Calculated properties

We ran DFT-r2SCAN on AgGaSiSe4 (space group P2221) and found that its magnetic moment per atom is 0.00 μB/atom.
We ran DFT-r2SCAN on NaAlSi2S6 (space group Cc) (temperature: 300) and found that its lattice thermal conductivity along the most conductive direction at 300 K (BTE, r2SCAN) is 1.40 W/(m K), its isotopically pure average lattice thermal conductivity at 300 K (r2SCAN, BTE) is 1.18 W/(m K), its proportion of heat-carrying phonon scattering due to four-phonon interactions in an r2SCAN BTE calculation at 300 K is 17 % and its Λ50 at 300 K (phonon BTE, r2SCAN) is 20.8 nm.